Computed values

According to r2SCAN, BaTm2NiO5 (No. 127) has a calculated density of 8.98 g/cc.
At the r2SCAN level, TaW2B4 (No. 71) shows a calculated density of 14.32 g/cc, an energy relative to competing phases of 29 meV per atom, a cohesive energy (E_coh) of 7.46 eV per atom and a DOS at EF of 0.30 per eV per atom.